Calculations on the bond scission of adsorbed CH₂C(CH)CH₂ that gives CH₂C(C)CH₂* and H* on ruthenium (101̄5) with rev-vdW-DF2 yield a dTS(C-H), breaking bond of 1.45 Å, an absolute value of the transition-state imaginary frequency, frozen slab of 595 cm-1 and a total net Bader charge of the adsorbed species in the TS geometry of -0.75 e.